rev-vdW-DF2 run on Al(CH3)3Cl* + MoO2Cl* → Al(CH3)2Cl* + MoO2(CH3)Cl* on Mo(110) (remark: this method missed its lab check; a pose with a barely broken bond is lower; a lower minimum lies just before the saddle; only an estimate, as no saddle converged; further bonds break past the saddle) finished: barrier height from the separately adsorbed reactants = 0.23 eV